{"compound": "CuAlOSe", "space_group": "P4/nmm", "system": "electrons", "method": "r²SCAN + spin-orbit coupling", "remark": "The undoped crystal's own electrons and holes change the coefficient by 10 μV/K or more up to 10²¹ per cm³ at 300 K, up to 10²¹ at 600 K and up to 10²¹ at 900 K, and the second set's often at heavier doping and lower temperature too. Those values, of which some even have their sign reversed, hang on the overlap, and on giving electrons and holes the same relaxation time. r2SCAN can close a real gap. HSE06 gives these bands no gap", "S at carrier concentration 1e+18 cm⁻³ and T = 900 K [μV/K]": 49, "S at carrier concentration 1e+19 cm⁻³ and T = 900 K [μV/K]": 49, "S at carrier concentration 1e+20 cm⁻³ and T = 900 K [μV/K]": 47, "S at carrier concentration 1e+21 cm⁻³ and T = 900 K [μV/K]": 16}